Calculated properties

tetragonal CoCuLuP<sub>2</sub> [I-4m2] was studied in r2SCAN, where its unit-cell edge length a equals 3.800 Å, its c-axis length equals 9.481 Å, its crystal density equals 8.717 g/cc, its avg. NN distance r<sub>NN</sub> equals 2.396 Å and its closest atom–atom distance equals 2.265 Å.
orthorhombic LuPd<sub>2</sub>Sc [Immm] was studied in PBEsol, where its unit-cell edge length a equals 4.712 Å, its b-axis length equals 4.716 Å, its c-axis length equals 6.651 Å, its crystal density equals 9.723 g/cc, its avg. NN distance r<sub>NN</sub> equals 2.884 Å and its average bond length from Lu to its 8 closest atoms equals 2.885 Å.
Within HSE06, rhombohedral MgMn<sub>2</sub>O<sub>6</sub>Sn [R3] is found to have a unit-cell edge length a of 5.152 Å and a c-axis length of 14.07 Å.
Within r²SCAN+rVV10, a substitutional Hg impurity at the Sb site in rhombohedral diantimony tritelluride (1-in-14 replacement) is found to have a unit-cell edge length a of 4.281 Å, a c-axis length of 31.09 Å, a ⟨d<sub>NN</sub>⟩ (dopant site, 6-fold coordination) of 3.340 Å and a ΔV/V (per-atom volumes) of -0.088 %.